DFT results

* SrPbNd₄O₈ (space group Amm2), biaxially strained by +1.5% in the (010) plane: PBE net magnetic moment 0.86 μB per atom
* MgZn₄CuO₆ (space group P3m1): r2SCAN net magnetic moment 0.08 μB per atom
* MnCoBi (space group Pnma): PBEsol net magnetic moment 1.46 μB per atom
* Li₂Ni₃AlO₆ (space group C2): PBE+U net magnetic moment 0.42 μB per atom
* V₂Ru₂O₇ (space group Fd3̄m): r2SCAN net magnetic moment 0.72 μB per atom
* rock-salt EuS (space group Fm-3m), -1.6% uniaxial strain along [111]: TPSS net magnetic moment 3.47 μB per atom [expt.: unstrained EuS (NaCl type, Fm-3m): saturation moment per atom 3.48 μB]
* FeCoB₂ (space group Amm2), -1% uniaxial deformation along [100]: LDA net magnetic moment 0.20 μB per atom
* MoSb (space group P63/mmc), on the lattice of CrSb: PBE net magnetic moment 0.00 μB per atom
* L12 Ni₃Fe (space group Pm3̄m): LAK net magnetic moment 1.40 μB per atom [expt.: saturation moment per atom 1.22 μB (single crystal, 300 K, atomically ordered, volume magnetization)]
* VPt3SSe7 (space group P3m1): PBE+D3(BJ) net magnetic moment 0.12 μB per atom
* ordered Co₂Ge₀.₅Si₀.₅ (space group Pmn2₁): AM05 net magnetic moment 0.18 μB per atom
* LiFe6Ge3Si (space group R3m): revTPSS net magnetic moment 1.04 μB per atom
* melilite Sr₂FeSi₂O₇: r2SCAN net magnetic moment 0.00 μB per atom
* Cu₂CdSnO₄ (space group P3̄m1): LDA (VWN) net magnetic moment 0.00 μB per atom
* nickel chlorostannate (space group R3), with the lattice vectors of NiSnBr₆: LDA net magnetic moment 0.25 μB per atom
* AlWCo₆ (space group P6̄m2): r2SCAN (remark: doubtful) net magnetic moment 0.72 μB per atom
* iron diboride (space group P6/mmm): PBEsol net magnetic moment 0.21 μB per atom
* LiV2O5 (space group Pmmn): LAK net magnetic moment 0.12 μB per atom
* RbK7Mn2O6 (space group C2/m): PBE+U net magnetic moment 0.00 μB per atom
* cobalt monoxide (space group P4₂/mmc): PW91 (remark: doubtful) net magnetic moment 0.21 μB per atom
* Ca₃Co₁₃B₂ (space group P6/mmm): PBE net magnetic moment 0.93 μB per atom
* Ir (space group Im-3m): WC net magnetic moment 0.49 μB per atom
* NiAs-type ferrous sulfide (space group P6₃/mmc), with the lattice vectors of FeSe: PW91 net magnetic moment 1.49 μB per atom
* FeCo₉ (space group P6̄m2): WC net magnetic moment 1.62 μB per atom